CoMnSc₂O₆ (P31m, no. 157) by r²SCAN+U -> magnetisation μ₀M with spins free to rotate 0.00 T, m_net per magnetic atom (spins free to rotate) 0.00 Bohr magnetons
LaFe₃O₆ (Iba2, no. 45) by r2SCAN meta-GGA -> magnetisation μ₀M with spins free to rotate 0.05 T, energy of the FM state above the lowest magnetic order (collinear or noncollinear) 274 meV per magnetic atom
Ca₂Cu₃Mn₃Tc₈O₂₄ (Pm3̄, no. 200) by r²SCAN+U -> magnetisation μ₀M with spins free to rotate 0.23 T, energy of the FM state above the lowest magnetic order (collinear or noncollinear) 188 meV per magnetic atom
Cu₉Mg₈Fe₃Sb₄O₂₇ (P1, no. 1) by r²SCAN+U -> magnetisation μ₀M with spins free to rotate 0.04 T, m_net per magnetic atom (spins free to rotate) 0.74 Bohr magnetons
Na₄CrOsW₂O₁₂ (P1̄, no. 2) by r²SCAN+U -> magnetisation μ₀M with spins free to rotate 0.00 T, m_net per magnetic atom (spins free to rotate) 0.00 Bohr magnetons
antiperovskite Mn3AgN (Pm-3m) by r2SCAN meta-GGA -> magnetisation μ₀M with spins free to rotate 1.26 T, energy of the FM state above the lowest magnetic order (collinear or noncollinear) 30 meV per magnetic atom
NaCuMn3Se4 (P-43m) by r2SCAN meta-GGA -> magnetisation μ₀M with spins free to rotate 0.00 T, m_net per magnetic atom (spins free to rotate) 0.00 Bohr magnetons
MgMnTe₂ (P3m1, no. 156) by r²SCAN+rVV10 -> magnetisation μ₀M with spins free to rotate 0.00 T, m_net per magnetic atom (spins free to rotate) 0.00 Bohr magnetons